At the HSE06 level, VPt2S3Se3 [Cm, No. 8] (on the lattice of SnPt2S3Se3) shows a largest atomic spin magnetic moment of 1.821 μB. According to N12, Ni2VPO7 [Cm, No. 8] (spins parallel) (remark: doubtful: the cell isn't fully relaxed) has a largest atomic spin magnetic moment of 1.506 μB.